| crystal | case | method | remark | result |
|---|---|---|---|---|
| Si diffusion along the coincidence interface of W(110) with N-terminated TiN(111) | matched at 14:13 surface cells, rotated by 0.8°, TiN strained by 0.8% and -2.2% | r2SCAN | this method missed its lab check; an idealized interface | E(substitutional Si) − E(most stable Si state there) 0.00 eV; relative energy of the substitutional Si–vacancy pair on W sites, referenced to the most stable Si state there 0.29 eV |
| Si diffusion along the coincidence interface of Cu(111) with Si-terminated 3C-SiC(111) | lattices matched 13:9 by surface cells, in-plane rotation 13.9°, SiC lattice strained to fit by -1.4% and -1.4% | r2SCAN | this method missed its lab check; an idealized interface | E(substitutional Si) − E(most stable Si state there) 0.00 eV; relative energy of the substitutional Si–vacancy pair on Cu sites, referenced to the most stable Si state there 1.02 eV; relative energy of the Si interstitial or interstitialcy, referenced to the most stable Si state there 2.16 eV |
| Si migration along the Σ5 (210)[001] symmetric tilt grain boundary in fcc Al | - | RPBE | the same calculation in r2SCAN missed its lab check | E(substitutional Si) − E(most stable Si state there) 0.02 eV; relative energy of the substitutional Si–vacancy pair on Al sites, referenced to the most stable Si state there 0.40 eV; relative energy of the Si interstitial or interstitialcy, referenced to the most stable Si state there 0.00 eV |
| grain-boundary diffusion of Si in the Σ9 (114)[1-10] symmetric tilt boundary of bcc Mo | - | r2SCAN | this method missed its lab check | E(substitutional Si) − E(most stable Si state there) 0.00 eV; relative energy of the substitutional Si–vacancy pair on Mo sites, referenced to the most stable Si state there 1.56 eV; relative energy of the Si interstitial or interstitialcy, referenced to the most stable Si state there 1.02 eV |